First-principles data

wurtzite AlN doped with 16.7% B on the cation sites, with the dopants aligned in continuous columns along the c axis, variable-cell relaxation to zero stress, Al40B8N48 supercell, single-domain state; DFT (r2SCAN) (remark: the same calculation in r2SCAN+rVV10 missed its lab check); piezoelectric constant d33 4.6 pm/V; piezoelectric constant d31 -1.8 pm/V; piezoelectric constant d15 -1.2 pm/V; piezoelectric constant d33,f of a clamped film (along c) 3.52 pm/V
In-Ga-Zn oxide (amorphous, 3:1:2 metal atomic ratio), O atom (bonded to 2 In and 1 Zn; to 3 In and 1 Zn without the defect; 2.55 Å from the defect) at an O vacancy holding one H (charge +1; as H on metal; the missing O was bonded to 1 In, 1 Ga and 2 Zn; nearest metals Ga at 1.7 Å, In at 2.2 Å, Zn at 2.9 Å, Zn at 3.0 Å and Zn at 3.0 Å); DFT (r2SCAN) (remark: such values missed their lab check; a learned potential made the glass; includes a lasting rearrangement of the glass; the sign means little, as η is near 1); quadrupole coupling C_Q of ¹⁷O 4.58 MHz; field-gradient asymmetry η 0.93
gaseous methoxo(methyl)bis(methylcyclopentadienyl)zirconium (Zr(MeCp)2Me(OMe)), C atom (bonded to H, 2 C and Zr; C-C 1.42 Å, C-Zr 2.52 Å; one of 4 alike), free molecule; r²SCAN+rVV10; bond length C-H 1.08 Å
In single atom + 2 V_Se (adjacent, both top layer) in free-standing 1H-WSe2 monolayer, at the site where it settles coming from above, 79 atoms per repeat unit of the sheet; r²SCAN+rVV10; highest filled level relative to the vacuum (on the atom's side) -4.74 eV; lowest empty level relative to the vacuum (on the atom's side) -4.20 eV
InGaZnO4 in the amorphous phase, H atom (neighbours Zn at 1.61 Å (which has 4 O), Zn at 1.77 Å (4 O); nearest O at 2.41 and 2.44 Å) at interstitial H (charge -1; as H on metal; nearest metals Zn at 1.6 Å, Zn at 1.8 Å, In at 2.7 Å, In at 2.7 Å and Zn at 3.2 Å); HSE06 on r²SCAN geometries (remark: such values missed their lab check, which had only other elements; a learned potential made the glass; usually not the lowest form at this charge; includes a lasting rearrangement of the glass); quadrupole coupling C_Q of ²H 0.065 MHz; field-gradient asymmetry η 0.33
clean Si0.75Ge0.25(001) 2x1, reaction SiH4(g) → SiH3* + H* (dissociative adsorption) at the two atoms of one dimer (bare Si and bare Si), periodic surface cell, 2.41 nm²; RPBE//r²SCAN+rVV10 (remark: r2SCAN+rVV10 missed its lab check on barriers; one random arrangement of the alloy); activation barrier (from the adsorbed state) 0.17 eV; transition-state energy (relative to the separated reactants) 0.33 eV; reverse barrier 1.97 eV; overall barrier (largest rise from any state to a later one) 0.33 eV
zinc blende Al0.75Sc0.25N with Ga on 8.33% of the cation sites, stress-free, one quasi-random Al32Sc12Ga4N48 cell; r²SCAN+rVV10; lattice constant a 4.500 Å
a-GaZnO (Ga:Zn = 1:2), Zn atom (neighbours O at 2.00, 2.03 and 2.03 Å; H at 1.60 Å; nearest metal Zn at 2.79 Å; 1.6 Å from the defect) at interstitial H (charge -1; as H on metal; nearest metals Zn at 1.6 Å, Zn at 1.8 Å, Zn at 2.8 Å, Zn at 3.2 Å and Ga at 3.3 Å); DFT (r2SCAN) (remark: not checked against measurements; a learned potential made the glass; usually not the lowest form at this charge; includes a lasting rearrangement of the glass; without the cell's charged background, about 0.2 eV higher per unit of positive charge; with the core hole its sign may differ); initial-state Zn 1s binding-energy shift (relative to its element's mean in the defect-free film) 0.94 eV; initial-state Zn 1s binding-energy shift (relative to the same atom without the defect) 0.24 eV
amorphous WO3 with an OH density of 4.1 nm⁻², as a model of native W oxide, HfCl4 adsorbed on a full inhibitor layer of acetic acid (bound by AcOH + OH* → C2H3O2* + H2O; 3.4 per nm²), 1.46 nm² supercell, gas pressure 10 Pa; transition-state theory on ωB97M-V//r²SCAN+rVV10 (remark: not checked against measurements; one patch of a glass that a learned potential made; with estimated vibrations); log10 of the equilibrium fractional coverage by the intact molecule, ignoring reactions (250 °C) -0.2
a-SiO2 (4.1 OH/nm²), (cyclopentadienyl)tris(dimethylamido)hafnium adsorbed on a full inhibitor layer of butylphosphonic acid (bound by BuPO3H2 + OH* → PC4H10O3* + H2O; 3.4 per nm²), less one molecule per cell,, simulation cell cross-section 1.45 nm²; transition-state theory on HSE06-D3(BJ)//r²SCAN+rVV10 (remark: not checked against measurements; one patch of a glass that a learned potential made; the slab has a lower form; with estimated vibrations); Arrhenius activation energy of molecular desorption (250 °C) 0.98 eV; log10 of the rate constant of molecular desorption in s⁻¹ (150 °C) 7.4; log10 of the rate constant of molecular desorption in s⁻¹ (250 °C) 9.7; log10 of the rate constant of molecular desorption in s⁻¹ (350 °C) 11.2
(NH2 + H)/AlN(10-10) at full coverage (one NH2 atop each surface Al, one H atop each surface N), band of the rock of CH3 bonded to C (mixed with the C-C stretch of CH3 bonded to C; N-C stretch of CH2 bonded to C and N; the 2nd highest in wavenumber of 3 such; 3 modes per cell) at the reacting site after the step N-H* + Hf(NEtMe)4 → N-Hf(NEtMe)3* + HNEtMe, supercell cross-section 0.9 nm²; rev-vdW-DF2 (remark: not checked against measurements; the product may have lower forms); infrared intensity (per cell, field normal to the surface) 0.4 km/mol
otherwise hydrogen-terminated Si(001) 2x1 surface, reaction BH2* + H* → BH* + H2(g) (elimination from an adsorbed fragment; the group's H leaves with the other site's H) at neighbouring atoms of two dimers in one row (Ge-BH2 and Ge-H), periodic surface cell, 2.36 nm²; HSE06-D3(BJ)//r²SCAN+rVV10 (remark: not checked against measurements; the surface rearranged as it relaxed); reaction energy (to the separated products, at the best site found) 0.99 eV
the reaction CFO* → CO* + F* on Rh(111); optB88-vdW//rev-vdW-DF2 (remark: not checked against measurements); reaction energy (each species adsorbed separately) -0.80 eV
w-AlN:Lu with Lu at 33.3% of cation sites, (0001) film, biaxial strain ε = 0%, one quasi-random cation arrangement in an Al32Lu16N48 cell; r²SCAN+rVV10; volume per cation site 24.26 Å³; c/a ratio 1.543; mean internal parameter u 0.3923; mean in-plane stress (positive if tensile) 0.0 GPa
an adlayer of N(CH3)2 on Si-terminated PtSi(011) (axes b < a < c), 1.58 nm² cell; rev-vdW-DF2; work function (3.2 per nm²) 3.81 eV; mean Bader charge per adsorbate (3.2 per nm²) -0.72 e; work function (3.8 per nm²) 3.67 eV; mean Bader charge per adsorbate (3.8 per nm²) -0.73 e; work function (4.4 per nm²) 3.59 eV; mean Bader charge per adsorbate (4.4 per nm²) -0.73 e
Al(CH3)2Cl adsorbed on the Ni(111) surface; detailed balance with unit sticking on optB88-vdW//rev-vdW-DF2 (remark: the same calculation in rev-vdW-DF2 missed its lab check on binding energies; a bond is so stretched that an adsorbate may be little more than its pieces; a pose with a barely broken bond is lower; some starts fell apart, so it may be short-lived); log10 of the desorption rate constant in s⁻¹ (200 °C) 2.2; log10 of the desorption rate constant in s⁻¹ (300 °C) 4.8; log10 of the desorption rate constant in s⁻¹ (400 °C) 6.6
hydroxylated m-ZrO2(-111) surface at a bridging OH coverage of 4.5 nm⁻², band of the bend of OH bonded to two Zr (the higher in wavenumber of 2 such; 4 modes per cell) at the reacting site before the step O-H* + MoO2Cl2 → O-MoO2Cl* + HCl, supercell cross-section 1.3 nm²; DFT (PBEsol) (remark: such values missed their lab check in r2SCAN+rVV10); harmonic wavenumber (intensity-weighted mean) 761 cm-1
AlN (wurtzite), Ca content 16.7% and Si content 16.7% of cation sites, (0001) film, biaxial strain ε = -2%, one quasi-random cation arrangement in an Al32Ca8Si8N48 cell; DFT (PBEsol) (remark: the same calculation in r2SCAN+rVV10 missed its lab check; functionals disagree widely); electromechanical coupling kt² 2.0 %
hydrolytic cleavage of the gallium–arsenic bond of the GaAs model compound GaCl2(H2O)-AsH2 by H2O in an aqueous medium, pure-water hydrolysis, 3 explicit water molecules added; ωB97M-V/SMD//B3LYP-D4 (remark: this method missed its lab check; includes the metal's uptake of water; the metal may hold too few waters); electronic energy of the reactant complex relative to the separated reactants -48.7 kJ/mol; electronic energy of the first transition state relative to the separated reactants (H transfer) 25.3 kJ/mol; electronic energy of the intermediate relative to the separated reactants (with the bond whole and no new group other than water on the metal) -4.9 kJ/mol; electronic energy of the second transition state relative to the separated reactants (Ga-As breaks) 6.9 kJ/mol; electronic energy of the product complex relative to the separated reactants -31.4 kJ/mol
the reaction Mo(N(CH3)2)* + H* → Mo* + HN(CH3)2* on Mo(110); r²SCAN+rVV10//rev-vdW-DF2 (remark: the same calculation in rev-vdW-DF2 missed its lab check; the saddle is only one stage's, and another may be higher; DFT didn't follow the whole path); activation barrier from the separately adsorbed reactants 1.32 eV
β-silicon nitride, interstitial Ag, total magnetization (μB): 1 for q = 0, 0 for q = -1; hybrid DFT (HSE06) (remark: such values missed their lab check); emission width at 0 K (hole capture at charge -1) 0.60 eV
gaseous IrMeCl, name: chloro(methyl)iridium; B2GP-PLYP-D3(BJ)//ωB97X-D3(BJ) (remark: not checked against measurements; a ground state's spin is unsure; spin-contaminated); vertical electron affinity 1.74 eV; anion vertical detachment energy (the anion is rearranged) 3.00 eV
gaseous CF2=CH, name: 2,2-difluorovinyl radical; PBE0-D3(BJ)//ωB97X-D3(BJ) (remark: not checked against measurements); vertical ionization energy 10.58 eV; vertical electron affinity 1.14 eV; anion vertical detachment energy 2.43 eV
bare C54-TiSi2(001) versus amorphous SiO2 with 4.1 OH per nm², initial uptake of dicarbonyl(methylcyclopentadienyl)(nitrosyl)molybdenum with no inhibitor, precursor at 10 Pa; transition-state theory on optB88-vdW//r²SCAN+rVV10 (no better than guessing on published processes) (remark: r2SCAN+rVV10 missed its lab check on sticking probabilities; first steps on ideal surfaces, not a film's selectivity; one patch of a glass that a learned potential made; the limits are for a further step that takes 1 s or no time; the slab has a lower form; this approach missed its lab check on selectivity; uptake on TiSi2(001) may be too high); lower limit of log10 of the uptake rate on TiSi2(001) over that on SiO2 (150 °C) 0.0; upper limit of log10 of the uptake rate on TiSi2(001) over that on SiO2 (150 °C) 11.1
Cl-loss channel forming HfH2Cl⁻ in DEA to gaseous HfH2Cl2; ωB97M-V//ωB97X-D3(BJ) (remark: not checked against measurements; spin-contaminated); thermochemical threshold energy at 0 K 4.75 eV
bare Ru(0001), Cl atom (in ClGe; bonded to Ge) of reacted GeCl4 (split into ClGe (on Ru) and 3 × Cl (on Ru)), coverage 0.99 per nm²; PBEsol ΔSCF on r²SCAN+rVV10 geometries (remark: not checked against measurements; other products may be lower; a charge-transfer final state, so the main line may lie higher); core-level Cl 2p3/2 binding-energy shift (relative to Cl bonded to Ge in gaseous GeCl4, after adding the adsorbate-free surface's work function) -3.02 eV
Zr-O bond breaking by HF2⁻(aq) in ZrO2 modeled as a ZrF3-OZr(OH)3 cluster, 3 added explicit waters, c(etchant) = 1 mol/L, via initial addition of the new group to the metal; ωB97M-V/SMD//B3LYP-D4 (remark: this method missed its lab check; includes the metal's uptake of water; the metal may hold too few waters; forms with a further bridge, which can be much lower, were left out); electronic energy of the third intermediate relative to the separated reactants (with the bond whole and a new group other than water on the metal) -266.6 kJ/mol; electronic energy of the fourth transition state relative to the separated reactants (Zr-O breaks) -215.9 kJ/mol; electronic energy of the product complex relative to the separated reactants -244.5 kJ/mol
cubic tantalum carbide [Fm-3m], coherent (111) twin boundary with cations at the boundary plane; DFT (r2SCAN) (remark: not checked against measurements); fault energy 214 mJ/m²
hydrogenated amorphous silicon nitride (a-SiN:H, 20 at.% H, Si44N62H26 supercell), reaction Si-N + H2 → Si-H + H-N of one molecule with one Si-N bond, one scissile bond of 1.78 Å chosen for a low-energy product, 4 N around the attacked Si, 3 Si around the leaving N at 124° and 124° to the scissile bond; r²SCAN on r²SCAN+rVV10 geometries (remark: not checked against measurements; the glass is a bond-switching model); energy of the molecule beside the bond before it reacts (relative to the free gas and the empty glass) 0.17 eV
In-Ga-Zn oxide (amorphous, 1:1:4 metal atomic ratio), Ga atom (bonded to 4 O; 3.70 Å from the defect) at an O vacancy holding one H (charge +1; as H on metal; the missing O was bonded to 1 In, 1 Ga and 1 Zn; nearest metals In at 1.8 Å, Zn at 2.5 Å, Ga at 2.6 Å, In at 3.2 Å and Zn at 3.4 Å); DFT (r2SCAN) (remark: such values missed their lab check; a learned potential made the glass); quadrupole coupling C_Q of ⁷¹Ga 8.3 MHz; field-gradient asymmetry η 0.26
isolated system of one neutral scandium atom and one neutral rubidium atom, b = 0 trajectory on the lowest electronic state found, as a function of relative translational energy; scalar-relativistic LDA (remark: not checked against measurements); distance of closest approach (at 1 eV) 2.218 Å; distance of closest approach (at 3 eV) 1.980 Å; distance of closest approach (at 10 eV) 1.682 Å; distance of closest approach (at 30 eV) 1.392 Å; distance of closest approach (at 100 eV) 1.072 Å; distance of closest approach (at 300 eV) 0.810 Å
C DB backed by three Si atoms near the 4H-SiC(0001)/Al2O3 interface, 0.9 Å into the 4H-SiC from interface 2, the C face, (000-1), of 4H-SiC against Al2O3, total charge +1, reaction: among the atoms of C-H + H in a bond of the channel, a step that breaks C-Si, C-H and Al-H and forms C-H and C-Al; HISS (remark: one path at one site in one model; a more direct path may be much lower; the same calculation in HSE06 missed its lab check); energy of the transition state relative to the neutral dangling bond alone, H2 in the gas and a hole at the valence edge of 4H-SiC -1.16 eV